Simulation summary

Crystal & Symmetry & Case & Method & Electronic density of states near the Fermi level (within about 0.4 eV) [states/eV per atom] \\
\hline
LaPdGa5 & P4/mmm & Ce substituting for La, 1 in 4 & GGA-PBEsol & 0.528 \\